Computed values

crystal; symmetry; case; theory; remark; result
CaAgRhH6; F-43m; Mn substituting for Rh, 1 in 4; PET-OMat-S (machine-learned potential); -; energy of substitution 1.79 eV
Li3OsO4; C2/m; (010) surface, 7.2 Å film; r²SCAN; not the ground state; "mean NN distance 1.899 angstrom; vertical distance between the film's topmost and bottommost nuclei 8.162 angstrom; min. internuclear distance 1.727 angstrom"
cubic ScRhNiZn; F-43m; -; r2SCAN+rVV10; -; N(E) within ~0.4 eV of EF 0.449 states/eV per atom
CaYPt2; P4/mmm; neutral Y-on-Pt antisite, 32-atom cell; r²SCAN; -; "average outward displacement of the defect's nearest neighbors -0.002 angstrom; largest displacement of a host atom 0.310 angstrom"
Co4NiCu2; R-3m; (11-20) surface, 4.9 Å film; r²SCAN; -; "N(E) within ~0.2 eV of EF 0.764 states/eV per atom; spin polarisation of the electronic states near the Fermi level -55.33 %; largest local spin magnetic moment μ_spin 2.011 Bohr magnetons"
monoclinic Ga3TeSeS; Cm; -; r2SCAN+D3(BJ); -; direction-averaged hole mass mh (harmonic mean) 0.396 m₀
CoPt8; I4/mmm; (100) surface, 12.4 Å film; vdW-DF2; -; "N(E) within ~0.2 eV of EF 1.508 states/eV per atom; spin polarisation of the electronic states near the Fermi level -23.03 %; largest local spin magnetic moment μ_spin 1.961 Bohr magnetons"
hexagonal Nb4AlGeC2; P-6m2; -; r²SCAN; -; cell volume per atom 14.5 Å³ per atom